Computed values

AgSn2InTe4 in P2/m, neutral silver-site vacancy, 32-atom cell, from the pure elements by MACE-MPA-0 (machine-learned potential) → energy of formation 0.28 eV
MgScGa in P63/mmc, neutral gallium on the scandium site, 36-atom cell, from the pure elements by DFT (r2SCAN) → energy of formation 1.90 eV
Cs4RuO4(001) surface in I4/m, 8.8 Å film by HSEsol (remark: not the ground state) → maximum atom-resolved spin moment 1.189 Bohr magnetons
Nb3Ag2 in I4/mmm by r2SCAN+D3(BJ) → density of states N(E) averaged over approximately E_F ± 0.2 eV 0.622 states/eV per atom
CaHg2(11-20) surface in P6/mmm, 7.3 Å film by hybrid DFT (HSE06) (remark: doubtful) → density of states N(E) averaged over approximately E_F ± 0.2 eV 0.616 states/eV per atom
Sc2Co6B in Fm-3m by AM05 → density of states N(E) averaged over approximately E_F ± 0.4 eV 1.342 states/eV per atom
HfZrGe2 in R-3m by AM05 → density of states N(E) averaged over approximately E_F ± 0.4 eV 0.290 states/eV per atom
HfNb2C2 in C2/m by vdW-DF3-opt2 → density of states N(E) averaged over approximately E_F ± 0.4 eV 0.342 states/eV per atom
CdZnTe2 in R3m, In substituting for Zn, 1 in 7 by OFR2 → calculated largest energy gap near the Fermi level 0.623 eV, calculated ε(lowest unoccupied) − ε(highest occupied) 0.000 eV
GaAl3BAs5 in R3m, (11-20) surface, 7.8 Å film by DFT (LDA) → VBM depth below vacuum 5.38 eV
Fe3Al2Si in P-3m1, zinc atom occupying a silicon lattice site, 1 in 9 by DFT-PBEsol → density of states N(E) averaged over approximately E_F ± 0.4 eV 0.942 states/eV per atom, spin polarisation near the Fermi level -35.48 %, total spin moment per cell 10.55 Bohr magnetons, maximum atom-resolved spin moment 0.634 Bohr magnetons
Ru6Ta3Mo3Ni4 in Fmm2 by hybrid DFT (HSE06) (remark: doubtful: it includes the strain energy of another functional's geometry) → mixing energy relative to Ru3Mo3Ni2 and Ru3Ta3Ni2 in the P4mm structure -33.60 meV atom⁻¹
Cr3Pd in Pm-3n by DFT-PBEsol → atomic volume 12.1 A^3/atom
HgZn3Se3Te in P3m1, S substituting for Te, 1 in 4 by hybrid DFT (HSE06) → calculated largest energy gap near the Fermi level 0.613 eV, calculated ε(lowest unoccupied) − ε(highest occupied) 0.613 eV
fluorite-type uranium dinitride(111) surface, 18.1 Å film by mTASK → VBM depth below vacuum 5.09 eV
Al2Ga2NPAs2 in C2 by DFT (r2SCAN) → density 4.338 g cm⁻³, average nearest-neighbor distance ⟨d_NN⟩ 2.139 Å, length of lattice vector a 11.79 Å, b 5.306 Å, lattice parameter c 5.317 Å, angle β between the conventional lattice vectors a and c 116.7 °
Ru2PtGa3 in P4/mmm, Mn substituting for Ru, 1 in 8 by BEEF-vdW (remark: doubtful: it includes the strain energy of another functional's geometry) → ΔE_sub 0.42 eV
ZrTiFe2 in P4/mmm by EAM (force field) → arithmetic mean of the Voigt and Reuss shear moduli 54.94 GPa, polycrystalline Young's modulus (Hill) 145.8 GPa, single-crystal elastic constant C11 182.1 GPa, single-crystal elastic constant C12 124.1 GPa, single-crystal elastic constant C13 121.8 GPa, single-crystal elastic constant C33 164.4 GPa
HfCrSi(100) surface in Pnma, 13.3 Å film by BLYP (remark: doubtful: it includes the strain energy of another functional's geometry) → γ_surf 2.18 J/m^2
HfNb4MoN6 in R3, tungsten atom occupying a hafnium lattice site, 1 in 4 by DFT-PBEsol → ΔE_sub 3.39 eV
YAlN2 in Pna21, (010) surface, 10.5 Å film by sX-LDA → calculated band gap E_g 2.66 eV
Ti6Co5Cu in Immm, (001) surface, 18.8 Å film by DFT (r2SCAN) (remark: doubtful) → magnetic moment 0.18 μ_B/atom
Pt3Ag in P-6m2, Cu substituting for Ag, 1 in 9 by hybrid DFT (HSE06) → ΔE_sub -0.26 eV
Hg2Zn2S3Se in Cm, (010) surface, 4.0 Å film by WC → CBM depth below vacuum 3.33 eV